Computed values

When the band of the Si-O stretch of OH bonded to Hf and Si (one mode per cell) at the reacting site after the step O-HfCl3* + H2S → O-HfCl2(SH)* + HCl (earlier: HfCl4 binds at O-H and loses Cl as HCl) on alpha-cristobalite SiO2 (101) surface carrying 4.9 × 10¹⁴ single silanols/cm² (1.6 nm² cell) is calculated with DFT (PBEsol) (remark: such values missed their lab check in r2SCAN+rVV10; the product may have lower forms), the harmonic wavenumber is 805 cm-1.